Crystal & Space group & System & Theory & Remark & Result \\
\hline
LiAgF2 & I-42d & (110) surface, 5.5 Å film & GGA-PBE & - & IP 6.23 eV \\
ordered In$_{0.5}$Ga$_{0.25}$Al$_{0.25}$O & P-3m1 & tin-on-gallium substitution, substituted fraction x = 1/4 & GGA-PBEsol & - & unit-cell parameter a 2.973 angstrom; unit cell dimension c 13.26 angstrom; average bond length at the dopant site (6 nearest neighbors) 2.057 angstrom; change in average atomic volume 4.028 % \\
La$_2$NbCrGe$_6$ & P-3m1 & - & SevenNet-0 (machine-learned potential) & - & average volume per atom 20.2 Å³/atom \\
ordered Hf$_{0.5}$Zr$_{0.5}$N & P-1 & tungsten-on-zirconium substitution, substituted fraction x = 1/8 & r²SCAN & - & energy of substitution 3.91 eV \\
MnAl2O4 spinel & Fd-3m & neutral Al vacancy, 28-atom cell & GGA-PBE & doubtful & net spin magnetisation per cell 0.002 μ_B; largest on-site spin moment 3.826 μ_B \\
Ti$_5$NbN$_6$ & C2/m & (100) slab, film thickness 4.5 Å & GGA-PBEsol & - & computed band-gap energy 0.00 eV \\
zinc-blende Si$_{0.5}$Ge$_{0.5}$ & F-43m & (110) slab, H-capped slab of thickness 5.9 Å & LDA & - & IP 4.82 eV \\
alpha-tin monoxide & - & nanosheet, 5 layers thick & rev-vdW-DF2 & - & energy of cleavage 0.42 J/m^2 \\
ordered Hg$_{0.5}$Zn$_{0.5}$Te & R3m & (11-20) slab, film thickness 4.5 Å & GGA-PBE & - & average nearest-neighbor distance 2.657 angstrom; slab thickness d between the centres of the outermost atoms 2.958 angstrom; minimum atomic pair distance r$_{min}$ 2.599 angstrom \\
WMoTe4 & Pmn21 & sheet, 1 layer & LDA & doubtful: it includes the strain energy of another functional's geometry & ΔH$_f$ -0.15 eV atom⁻¹ \\
HfZrSe4 & C2/m & sheet, 1 layer & PBE0@PBE & - & electron affinity 4.43 eV \\
GaAl5P4Sb2 & P1 & neutral P vacancy (site 2 of 4), 24-atom cell & r²SCAN & - & average outward relaxation of the first-neighbor shell around the defect 0.003 angstrom; largest displacement of a host atom 0.596 angstrom \\
ordered Mg$_{0.5}$Cd$_{0.5}$Te & R3m & (11-20) slab, film thickness 7.0 Å & GGA-PBE & - & average nearest-neighbor distance 2.784 angstrom; slab thickness d between the centres of the outermost atoms 5.049 angstrom; minimum atomic pair distance r$_{min}$ 2.755 angstrom \\
ordered In$_{0.375}$Ga$_{0.625}$Se & Cm & - & PET-OMAD-S+D3(BJ) (machine-learned potential) & - & bulk modulus B 37 GPa \\
ordered W$_{0.25}$Mo$_{0.75}$N & P-6m2 & carbon-on-nitrogen substitution (next to 3 Mo and 3 W), substituted fraction x = 1/16 & GGA-PBEsol & - & energy of substitution 0.47 eV \\
zinc thiogallate & R-3m & nanosheet, 1-layer slab & HSEsol & - & computed band-gap energy 2.23 eV \\